DD-PBE0 on HSE06 geometries run on ordered Hf0.5Zr0.5O2 [Pc, monoclinic], Mg-Si pair (Mg_Hf–Si_Hf), polar o-phase, (001) planes stacked Hf/Zr/Hf/Zr, q = -1, spin state S = 1/2, local symmetry ~C1 (remark: this charge is never the stable one) finished: total spin population on the Hf atoms = -0.02 electrons, total spin population on the Mg atoms = 0.00 electrons, total spin population on the O atoms = 1.03 electrons, total spin population on the Si atoms = 0.00 electrons, total spin population on the Zr atoms = -0.01 electrons
r2SCAN with HSE06 band edges run on Si2CN4 [Aea2, orthorhombic], Pd-for-C substitution (Pd_C) (remark: less sure for a partly filled d or f shell; the host's gap may be too narrow) finished: (0/+) charge transition level above the VBM = 1.42 eV, donor ionization energy (0/+) = 4.35 eV, acceptor ionization energy (−/0) = 2.70 eV, (−/0) charge transition level below the CBM = 3.07 eV, (2−/−) charge transition level above the VBM = 3.55 eV, (2−/−) charge transition level below the CBM = 2.22 eV
PBEsol run on Co [P63/mmc], in uniaxial strain normal to (10-10), lateral lattice held finished: minimum phonon frequency over q-points commensurate with a small supercell at a tensile strain of 12% (excluding acoustic modes at Γ, imaginary given as negative) = 2.87 THz
optB88-vdW//rev-vdW-DF2 run on reaction Mo((CH3)3CN)2Cl2* → Mo((CH3)3CN)2Cl* + Cl* on Mo(110) precovered with 9.1 NH per nm², cell cross-section 1.75 nm^2 (remark: the same calculation in rev-vdW-DF2 missed its lab check on clean surfaces' barriers; the layer rearranges into a higher form than its reference, and a lower one may exist; the layer has a lower arrangement that the search missed; the barrier may be far too high, as the path may not begin at the reactant's lowest pose; no saddle was found on the path) finished: peak energy of the proposed reaction pathway with respect to the adsorbed reactant = 0.31 eV
r2SCAN-D4//ωB97X-D3(BJ) run on gaseous Fe(C6H6)(C4H6), name: (benzene)(butadiene)iron (remark: not checked against measurements; the double hybrid and the other functionals disagree) finished: vertical IP = 6.44 eV, adiabatic ionization potential = 5.97 eV
HSE06 ΔSCF run on pseudomorphic Al0.25Ga0.75As on GaAs(001), As atom (bonded to 1 Al at 2.42 Å and 3 Ga at 2.45 to 2.49 Å; 4.1 Å from the defect's centre; 4.9 Å into the Al0.25Ga0.75As from the interface) at Ga on As's site (charge -2; 5.0 Å into the Al0.25Ga0.75As from the interface) in a stack (remark: atoms' shifts narrowly missed their lab check; one small model of the interface; the alloy is an ordered stand-in; includes this model's interface dipole) finished: As 3d core-level shift (CLS) from the mean binding energy inside the GaAs in the absence of the defect = -0.67 eV
rev-vdW-DF2 with spin-orbit coupling run on α-In2Se3-structured bilayer In2S3 with cation coordination 4-6-6-4 and site sequence AbBcA BaCcB from bottom to top, biaxial strain of +4%, stacking sequence read from the bottom up, capital letters denote anions (remark: not checked against measurements) finished: valence band maximum with respect to the top-side vacuum level, at 0.46 of the Γ→K distance = -5.567 eV, VBM weight on layer 1 from the bottom = 50 %, VBM weight on layer 2 from the bottom = 50 %, vacuum-aligned CBM at the Gamma point (top-side vacuum reference) = -5.163 eV, layer 1 character of the conduction-band minimum (bottom layer = 1) = 54 %, layer 2 character of the conduction-band minimum (bottom layer = 1) = 46 %
rev-vdW-DF2 run on OOH adsorbed on the (0001) surface of ruthenium precovered with 1.3 hfac per nm², 1.59 nm² cell, hfac: hexafluoroacetylacetonate (remark: this method missed its lab check on clean surfaces) finished: reaction energy of formation from gaseous H2O and gaseous H2 = 2.50 eV
PBEsol ΔSCF on HSE06 geometries run on a-SiO2/a-InGaZnO4 stack (model 2), O atom (bonded to 1 H at 0.97 Å, 1 Ga at 1.99 Å, 1 Zn at 2.17 Å and 1 In at 2.20 Å; bonded to the added H; 3.2 Å into the amorphous InGaZnO4 from the interface) at Cu on Ga's site with added H (charge 0; spin moment 1 μB; 3.6 Å into the amorphous InGaZnO4 from the interface) in a stack (remark: atoms' shifts narrowly missed their lab check; one small model of the interface; a lower structure may be missing) finished: O 1s initial-state shift referenced to the same atom without the defect = 1.43 eV, final-state relaxation contribution to the O 1s BE shift vs. the same atom with no defect = 0.52 eV
HISS run on In replacing Hf near the interface of an amorphous HfO2 layer on amorphous In3GaZn2O8, 0.7 Å from interface 2 in a-HfO2, coordinated by 8 O (remark: one site in one model; a metastable level in HSE06; includes a wider rearrangement of the stack; involves a charge at which the stack's own anions bond to each other; the same calculation in HSE06 missed its lab check) finished: (+1/0) charge transition level above the VBM of amorphous In3GaZn2O8 = 1.60 eV
r2SCAN+rVV10 run on amorphous Hf2Si2O5N2, reaction Hf-O + H2 → Hf-H + H-O of one molecule with one Hf-O bond, lowest found in a search over such bonds (remark: barely checked against measurements; a learned potential made the glass; probably about 0.2 eV too low, to judge by coupled cluster on molecules; the search is unsure in glasses with a metal; the attacked bond doesn't fully break; a higher saddle may lie on the way) finished: ETS (vs. free gas + empty glass) = 0.68 eV
binary-encounter-Bethe (BEB) theory on G0W0 levels//ωB97X-D3(BJ) run on gaseous Fe(CO)3, name: tricarbonyliron (remark: not checked against measurements) finished: σ_max (total electron-impact ionization) = 13.7 Å², electron energy at the ionization cross section maximum = 98 eV
LAK on r2SCAN geometries run on amorphous In-Ga-Zn-O (In:Ga:Zn = 1:3:2), O atom (bonded to 2 In and 2 Zn; 2.92 Å from the defect) at an O vacancy (charge +2; the missing O was bonded to 1 In, 2 Ga and 1 Zn; nearest metals In at 2.1 Å, Zn at 2.3 Å, Ga at 2.4 Å, Ga at 2.4 Å and In at 2.8 Å) (remark: such values missed their lab check; a learned potential made the glass) finished: ¹⁷O quadrupole coupling C_Q (eQV_zz/h) = -1.52 MHz
HSE06 on r2SCAN geometries run on Ge:V (Fd-3m, [V] = 6.8×10²⁰ cm⁻³, 1.56% of Ge sites), non-SOC calculation, ordered array of neutral impurities, host at its undoped r2SCAN lattice constants, conduction band edge defined at L (remark: not checked against measurements) finished: mean energy of the third-lowest majority-spin V d conduction-band level relative to the VBM = 1.44 eV, bottom of the third-lowest majority-spin V d level in the conduction band (above the valence band edge) = 1.44 eV, top of the third-lowest majority-spin V d level in the conduction band (above the valence band edge) = 1.44 eV, fractional occupation of the third-lowest majority-channel V d state in the conduction band = 0.0 %, share on V of the third-lowest majority-spin V d level in the conduction band = 29 %
r2SCAN on r2SCAN+rVV10 geometries run on clean a-Al2O3 slab, intact adsorbed TiCl4, areal coverage of 0.90 per square nanometer (remark: one small patch, and a learned potential made the glass; at best metastable, as a reacted form is lower) finished: ΔE_vac (adsorbate-covered minus adsorbate-free surface) = 0.37 eV
r2SCAN+rVV10 run on cluster of 5 Mg atoms on a MoSe2 monolayer, most stable structure located, not reacted with the substrate (remark: this method missed its lab check) finished: average adatom–adatom binding energy per atom of the cluster, isolated-adatom reference (positive = attractive) = 0.46 eV, formation energy per atom relative to the bulk metal = 0.93 eV, binding energy per atom relative to free atoms (positive = bound) = 0.88 eV, energy to split into supported clusters of 3 and 2 atoms = 0.82 eV
r2SCAN+rVV10 run on a-InGaZnO4 with 6.9 surface OH sites per nm², band of the twist of CH2 bonded to C and N (mixed with the wag of CH2 bonded to C and N; the higher in wavenumber of 2 such; one mode per cell) at the reacting site before the step O-H* + O-SiH2(NEt2)* → (O)2SiH2* + HNEt2 (earlier: SiH2(NEt2)2 binds at O-H and loses NEt2 as HNEt2), supercell cross-section 1.2 nm² (remark: not checked against measurements; one small patch, and a learned potential made the glass) finished: IIR per cell (E ⊥ surface) = 0.1 km/mol
ωB97X-D3(BJ) run on pre-reactive complex for the protonolysis reaction CoCl2 + CH3OH → Co(CH3O)Cl + HCl in the gas phase, quartet state finished: S_rel (298 K, 1 bar, separated reactants as zero) = -120.8 J/(mol K), Hirshfeld charge of the first reactant fragment = -0.23 e, net unpaired spin population on the atoms from the first reactant = 2.94
HSE06 on r2SCAN geometries run on amorphous In-Ga-Zn-O (In:Ga:Zn = 3:1:2), O atom (bonded to 3 In and 1 Ga; to 2 In and 1 Ga without the defect; 2.79 Å from the defect) at interstitial H (charge -1; as a hydroxyl; nearest metals Ga at 2.3 Å, Zn at 2.5 Å, In at 2.6 Å, In at 2.8 Å and Zn at 2.8 Å) (remark: such values missed their lab check; a learned potential made the glass; it may ionize in a larger cell; metals trap two of the electrons, and in HSE06 such forms are almost never as stable as charge +1) finished: ¹⁷O quadrupole coupling C_Q (eQV_zz/h) = -3.06 MHz
RPBE run on TiSi [Pnma, orthorhombic], C interstitial (C_i) (remark: not checked against measurements) finished: formation energy relative to the most stable C site in the extreme Si-rich limit, where a native defect has zero formation energy = 0.09 eV
r2SCAN run on antipolar orthorhombic (Pbca) ZrO2 with La on 3.12% of the cation sites and H on 1.56% of the anion sites, stress-free, one quasi-random Zr31LaO63H cell (remark: not checked against measurements) finished: energy above the polar orthorhombic phase (Pca2_1) = -7.0 meV per formula unit
HSE06 run on polar orthorhombic (Pca21) Hf0.25Zr0.75O2 with Ca on 6.25% of the cation sites and compensating vacancies on 3.12% of the O sites, stress-free, one quasi-random Zr23Hf7Ca2O62 cell (remark: not checked against measurements) finished: BH = 200 GPa, Hill-averaged shear modulus = 96 GPa
RPBE on rescaled r2SCAN geometries run on HfB2 [P6/mmm, hexagonal], Cl interstitial (Cl_i), ground-state site, Cl source: HCl, by-product: H2 (remark: not checked against measurements) finished: solution energy without ZPE correction = 13.05 eV, E_sol incl. r2SCAN ZPE = 13.11 eV
r2SCAN run on RuO2 [P42/mnm, tetragonal], rutile type, tensile loading in the [100] direction, transverse and shear stresses relaxed (remark: run without spin, though a magnetic state lies lower at the highest stress) finished: transverse strain along [010] at 15% tensile strain = -10.9 %